Calculated properties

Crystal  Space group  System  Functional  Remark  VBM depth below vacuum [eV]
Ca$_{4}$BiTe$_{2}$Br  I4/mmm  (100) slab, 15.7 Å slab  GAM  -  3.88
MgCuP  P4/nmm  (001) slab, 12.2 Å slab  DFT-PBEsol  -  2.99
HfZrS$_{2}$Se$_{2}$  C2/m  two-dimensional crystal, 5-layer  HSE06+D3(BJ)  -  6.45
TiTaO$_{4}$  P2/c  (001) slab, 10.0 Å slab  PBEsol+U  -  5.00
CdInSbSe  R3m  (11-20) slab, 13.4 Å slab  DFT-r2SCAN  -  5.16
arsenopyrite-type rhodium diphosphide  -  (100) slab, 10.6 Å slab  DFT-PBEsol  -  5.34
SbSeCl  R-3m  sheet, 3 layers  TASK  doubtful  6.49
PdGeS$_{3}$  Cmc2$_{1}$  two-dimensional crystal, 2-layer  rev-vdW-DF2  -  5.63
USeO$_{5}$  P2$_{1}$/m  two-dimensional crystal, 1 ML  HISS  -  8.97
ordered SrSe$_{0.8}$Te$_{0.2}$  I4/m  (001) slab, 12.6 Å slab  DFT (LDA)  -  4.77
AsO2  -  Se substituting for O (site 1 of 3) in a sheet, 1 in 16  DFT-HSE06  doubtful  8.34
PtTe  P4$_{2}$/mmc  (101) slab, 13.6 Å slab  HISS  -  5.44